Simulation summary

- MoWReS₅Se, 2D slab: LDA (remark: doubtful: it includes the strain energy of another functional's geometry) ΔE_mix vs. isostructural 2D Mo₂ReS₅Se and 2D W₂ReS₅Se 4.408 meV atom⁻¹